Calculated properties

At the LDA level, a parallel bilayer of GaSe-type AlS on H-MoTe2 in AbA AbbA stacking (sites lettered from the bottom, anions in capitals, strained to a common lattice) (remark: not checked against measurements) shows an energy relative to AbA BccB stacking of 62.33 meV per unit cell, a distance from the top atomic plane of the lower layer to the bottom atomic plane of the upper layer of 3.940 Å and an electrostatic potential of the top vacuum region relative to the bottom one of 9.0 mV.